- InGa6As2Sb5 (space group R3m, No. 160): vdW-DF-cx density of states within about 0.4 eV of the Fermi level 0.048 states/eV per atom
- NaLi2Sc3N3Cl3 (space group Cm), (010) surface, 15.0 Å film: DFT-PBE (remark: doubtful: it includes the strain energy of another functional's geometry) surface energy 1.02 J/m²
- 2H-carborundum, (10-10) face, 8.0 Å layer with hydrogen surface passivation: r2SCAN+D4 ionization potential 5.16 eV
- SnGeS2 (space group P2_1/m, No. 11), two-dimensional crystal, number of layers: 2: HSE06@PBE calculated band gap 1.21 eV
- Si2GeO6 (space group C2, No. 5): DFT-PBEsol mean electron mass 0.52 electron masses
- Pd2GaSb (space group Pmn2_1, No. 31), (100) face, 3.7-Å-thick slab: MACE-MPA-0 (machine-learned potential) surface energy 0.68 J/m²
- SnGeSi2O8 (space group C2, No. 5), Vac_O^0 (site 3 of 4), 24-atom supercell, referenced to the pure elements: DFT-PBE (remark: doubtful: it includes the strain energy of another functional's geometry) defect formation energy 3.38 eV
- PbSnSe2 (space group R-3m, No. 166): PET-OMat-S (machine-learned potential) volume 28.9 Å³ per atom
- Sc3Al2N5 (space group R-3m, No. 166), Vac_N^0 (site 1 of 3), 40-atom supercell, referenced to the pure elements: DFT-PBEsol defect formation energy 3.44 eV
- SnGeO4 (space group Cmmm), (100) surface, 6.5 Å film: RPBE ionization potential 7.99 eV
- perovskite BaZrS3 (space group Pnma), (001) surface, 10.5 Å film: AM05 (remark: doubtful: a label or description may not fit the structure that was computed) electron affinity 4.68 eV
- MgCdTe2 (space group P-4m2, No. 115), Bi_Te, site fraction 1/16: DFT-PBEsol lattice constant a 4.588 Å, lattice constant c 6.451 Å, mean distance from the doped site to its 4 nearest neighbours 2.828 Å, change in volume per atom 0.464 %
- NbTaSi2 (space group Pmm2, No. 25), Ga_Si (next to 2 Nb, 6 Si and 4 Ta), doped with 25% gallium: DFT-PBEsol density of states within about 0.4 eV of the Fermi level 0.420 states/eV per atom
- Ta4SeS, P_S in a sheet, site fraction 1/4: DFT-PBE lattice constant a 3.361 Å, height between the outermost atoms 7.135 Å, mean distance from the doped site to its 5 nearest neighbours 2.594 Å, change in area per atom -0.028 %
- Mo3Si5C8 (space group P3m1), N substituting for C (site 4 of 8), 12.5% N: revTPSS density of states within about 0.4 eV of the Fermi level 0.419 states/eV per atom
- alpha-NaAlO2 (space group R-3m): DFT-PBE calculated widest gap near the Fermi level 5.024 eV, calculated gap between filled and empty levels 5.024 eV
- Al3P2As (space group P3m1), under -1.2% of biaxial strain in the (0001) plane ({111} on the underlying cubic axes): rSCAN calculated widest gap near the Fermi level 1.543 eV, calculated gap between filled and empty levels 1.543 eV
- Pd (palladium), Zn_Pd, site fraction 1/27: MACE-MPA-0 (machine-learned potential) substitution energy -1.45 eV
- α-quartz silicon(IV) oxide (space group P3_221, No. 154), B_Si, site fraction 1/9: DFT (LDA) lattice constant a 4.842 Å, lattice constant c 5.300 Å, mean distance from the doped site to its 4 nearest neighbours 1.455 Å, change in volume per atom -3.541 %
- MoCrSi2 (space group P2_1, No. 4): r2SCAN+rVV10 calculated band gap 0.00 eV
- La2YS3 (space group Immm, No. 71): revTPSS (remark: doubtful: it includes the strain energy of another functional's geometry) energy of mixing from LaS and YS in the Fm-3m structure 13.48 meV/atom
- W3MoO12 (space group Amm2): DFT-PBEsol lattice constant a 5.296 Å, lattice constant b 10.59 Å, lattice constant c 7.896 Å
- Ga3PAs2 (space group Imm2), (010) surface, 18.0 Å film: PET-OMat-S+D3(BJ) (machine-learned potential) surface energy 0.83 J/m²
- B27 iron monoboride, (001) face, 6.0-Å-thick slab: DFT-PBE density of states within about 0.2 eV of the Fermi level 0.632 states/eV per atom, spin polarisation near the Fermi level -38.03 %, largest spin moment on one atom 2.049 μB